LDA against the same mixture run on PdHgPb in F-43m, compare: mixture finished: energy in LDA above the mixture of its competing phases = 20 meV per atom
r2SCAN+rVV10 run on RbKI2Br4 in P2/m finished: lowest optical vibration at Γ = 31 cm⁻¹, highest vibration at Γ, with the longitudinal shift = 203 cm⁻¹
r²SCAN run on Y2PtCu in Fm-3m finished: width of the hyperbolic range of photon energy = 0.00 eV, chroma C* = 17, lightness L* = 67, redness a* = 11, yellowness b* = 13, least plasma energy over polarisations = 5.28 eV
r²SCAN run on Sr₆N₂Te₃ in I4/mmm finished: volume = 31.0 Å³/atom
r²SCAN run on SrLuCu₂Sb₂ in P-3m1 finished: net magnetic moment = 0.00 μB/atom
r²SCAN run on Sc₃Ti₂N₅ in C2/m finished: formation energy = -2.08 eV/atom
HSE06 run on LiAlSnF₆ in R3m finished: calculated band gap = 5.92 eV
r²SCAN run on WH in P63/mmc finished: density = 17.49 g/cm³, energy above competing phases = 191 meV/atom, cohesive energy = 4.96 eV/atom, states at Fermi level = 0.29 per eV per atom